Computed values

We ran HSE06 on orthorhombic barium hafnium sulfide BaHfS<sub>3</sub> [Cmmm] and found that its calculated minimum direct band gap is 1.710 eV.
When orthorhombic Si1 Te2 [Ibam] (+1.5% biaxial strain parallel to (001), zero out-of-plane strain) is calculated with LDA, the calculated minimum direct band gap is 0.231 eV.
We ran DD-RSH-CAM on monoclinic In4 S1 Se5 [Pm] and found that its calculated minimum direct band gap is 1.910 eV.
We ran HSE06 on rhombohedral aluminum yttrium oxide AlYO<sub>3</sub> [R-3] and found that its calculated minimum direct band gap is 6.519 eV.
We ran rev-vdW-DF2 on trigonal zirconium titanium sulfide ZrTiS<sub>4</sub> [P-3m1] (-2.25% biaxial strain parallel to (0001), zero out-of-plane strain) (remark: doubtful: the gap is so narrow that the bands may be crossed or inverted) and found that its calculated minimum direct band gap is 0.436 eV.
We ran LC-ωPBE on cubic calcium tin oxide Ca<sub>6</sub>SnO<sub>8</sub> [Fm-3m] (in the unit cell of Cd<sub>6</sub>SnO<sub>8</sub>) and found that its calculated minimum direct band gap is 10.52 eV.
When zinc-blende SiGe [F-43m] is calculated with HSE06, the calculated minimum direct band gap is 2.613 eV.
When monoclinic cesium chloride CsCl<sub>2</sub> [C2/m] (in the unit cell of CsBr<sub>2</sub>) is calculated with GW (G0W0 from r2SCAN), the calculated minimum direct band gap is 5.498 eV.
When trigonal scandium gallium aluminum nitride ScGaAl<sub>2</sub>N<sub>4</sub> [P3m1] (pressure: 1.5 GPa) is calculated with HSE06, the calculated minimum direct band gap is 4.347 eV.
We ran r2SCAN on rhombohedral magnesium aluminum gallium oxide Mg<sub>2</sub>AlGa<sub>3</sub>O<sub>8</sub> [R-3m] (strained +1.5% in shear between [11-20] and [1-100]) and found that its calculated minimum direct band gap is 4.339 eV.
Experiment gives Ge1 Mg2 O4 (spinel, Fd-3m) an optical gap of 5.1 eV (film, spectroscopic ellipsometry). We ran rev-vdW-DF2 on orthorhombic Ge1 Mg2 O4 [Imma] and found that its calculated minimum direct band gap is 3.143 eV.
We ran SCAN0 on orthorhombic As2 Mg3 P1 Rb1 Zn1 [Pmm2] and found that its calculated minimum direct band gap is 2.709 eV.